Q: What does revPBE+D3(BJ) give for MgZnHg6SeSTe6 (R3m) (+1.5% biaxial strain in the (0001) plane, other dimensions held) (remark: doubtful: the gap is so narrow that the bands may be crossed or inverted)?
A: The calculated energy band gap is 0.05 eV.